First-principles data

Within RPBE, oxygen diffusing through bulk molybdenum (remark: the same calculation in r2SCAN missed its lab check; the saddle lies below the minimum in this method, so it's no true barrier) is found to have a Q = E_f + Em (E_f = 0 if no defect must form) of -0.10 eV.